Computed values

Compound, Space group, Case, Functional, Remark, Result
Ru(0001) with one fcc-bound H atom per top-layer Ru atom, -, "surface Ru atom (bonded to 3 H and 9 Ru, and to In of the adsorbate; 0.1 Å above the adsorbate-free surface's top heavy atom) beside intact adsorbed InCl3, areal coverage of 0.99 per square nanometer", r²SCAN ΔSCF on r²SCAN+rVV10 geometries, "its lab check passed, but had no case like this", "core-level Ru 3d5/2 binding energy (from the Fermi level, calibrated to one measured line) 279.75 eV; core-level Ru 3d5/2 binding-energy shift (relative to the substrate's own line) -0.24 eV; initial-state part of the Ru 3d5/2 shift (relative to the substrate's own line) -0.27 eV; final-state (screening) part of the Ru 3d5/2 shift (relative to the substrate's own line) 0.03 eV"
an extra B atom in amorphous Ti37Al27C36, -, "in one cell, at the highest saddle of the easiest endless path, with nearby atoms Al 2.15, Ti 2.21, Al 2.28, Ti 2.29 Å away", DFT-r2SCAN, a learned potential made the glass, Bader charge of B -1.96 e; rough partial volume of B 5.1 Å³; largest displacement of a host atom (one of Al) 1.44 Å
extra O atom at an interstitial site near the amorphous HfO2/amorphous InGa3Zn2O8 interface, -, "2.5 Å deep in amorphous HfO2 measured from interface 1, +2 state with 2 Hf and 1 O neighbours, -2 state with 3 Hf and 1 Zn neighbours", DFT-r2SCAN, one site in one model; the defect moves or rebonds away from this site; the same calculation in HSE06 missed its lab check, effective correlation energy U (charge 0) 1.34 eV
orthorhombic Sb2Se3, Pnma, interstitial Ag, r²SCAN+rVV10 with HSE06 band edges, a lower state may be missing, lowest stable charge -1 e
monoclinic hafnium oxide, #14, "Y_Hf-H_i pair, total magnetic moment 0 μB for q = 0 and 1 μB for q = -1", HISS, one charge is never the lowest (negative U), mass-weighted displacement ΔQ between the charge states (0/-1) 2.48 amu^½ Å; largest displacement of an atom between the charge states (0/-1) 0.20 Å
fluorinated (-111) facet of m-ZrO2 carrying 18.0 F per square nanometre, -, "reaction Zr(OH)2* + 2 F* → Zr vacancy + ZrF2(OH)2(g) at a top Zr atom (originally bonded to 6 F; already out on the surface, 6.4 Å from its lattice site), after surface restructuring, in a cell of 1.33 nm²", rev-vdW-DF2//r²SCAN+rVV10, "not checked against measurements; a state may be metastable; includes a rearrangement of the surface; the surface has many rebuilt forms, and lower ones may exist; the surface is metastable, as it has a lower form", desorption energy of the etch product 2.39 eV
interstitial La in amorphous GeO2, -, "q = +3, average of the lowest-energy sites of the cells", DFT-r2SCAN, this method missed its lab check; a learned potential made the glass, distance from La to its nearest atom 2.43 Å
"Ge(111), with one H on each top Ge atom", -, "etch step (*Ge)GeF3 + H2O(g) → *GeH + GeF3(OH)(g) (H2O breaking the last Ge-Ge back bond), 1.25 nm² cell", HSE06-D3(BJ)//r²SCAN+rVV10, "its k-points omit Γ, so the gap may be too wide", "calculated gap of the thin slab with its surface states (before the step) 1.82 eV; highest occupied level of the slab (before the step, relative to vacuum) -5.74 eV; lowest unoccupied level of the slab (before the step, relative to vacuum) -3.93 eV; calculated gap of the thin slab with its surface states (at the transition state) 1.81 eV; calculated gap of the thin slab with its surface states (after the step, with any gaseous product gone) 1.82 eV; highest occupied level of the slab (after the step, with any gaseous product gone, relative to vacuum) -4.87 eV"
bulk solid SnF4, I4/mmm, etch reaction SnF4(s) + 2 THF(g) → SnF4(THF)2(g), r²SCAN+rVV10, -, overall reaction energy per atom removed -0.14 eV
initial complex formed between NbCl5 and CH3SH in the gas phase before protolytic cleavage to Nb(CH3S)Cl4 and HCl, -, S = 0, PW6B95-D3(BJ)//ωB97X-D3(BJ), not checked against measurements, enthalpy at 298 K relative to the separated reactants -69.4 kJ/mol
diamond(100)(2×1) with each dimer atom capped by one F, -, "etch step (*C)2(*CF)CF + F(g) → (*C)(*CF)CF2 + *C• (F• breaking the C-C back bond), 1.01 nm^2 surface supercell", RPBE//r²SCAN+rVV10, r2SCAN+rVV10 missed its lab check on barriers; semilocal DFT tends to lower or remove radicals' barriers, activation barrier (from the adsorbed state) 3.31 eV; transition-state energy (relative to the separated reactants) 3.32 eV; reverse barrier 0.91 eV
h-BN, P63/mmc, "vacancy of B, net spin 1 μB at charge -2 and 0 μB at charge -3, in a metastable form at charge -2", DFT-HSE06, an unsure charge correction, transition level above valence band (-2/-3) 4.24 eV; transition level below conduction band (-2/-3) 1.30 eV